DFT results

## GeTe2 in P21/c
HSEsol+SOC results
calculated lowest direct band-gap energy E_dir: 0.794 eV

## HfO₄V₂ in Imma
MN12-SX results
net spin moment: 0.00 μ_B/atom